| Crystal | System | Method | Remark | ⁶⁷Zn quadrupole coupling C_Q (eQV_zz/h) [MHz] |
|---|---|---|---|---|
| amorphous InGaZnO4 (cooled at 3 K/ps) | Zn atom (bonded to 4 O; 3.64 Å from the defect) at an O vacancy (charge 0; the missing O was bonded to 2 Ga and 1 Zn; nearest metals Zn at 1.4 Å, Ga at 1.6 Å, Ga at 2.6 Å, Ga at 3.2 Å and Zn at 3.5 Å) | HSE06 on r2SCAN geometries | such values missed their lab check; a learned potential made the glass | -19.3 |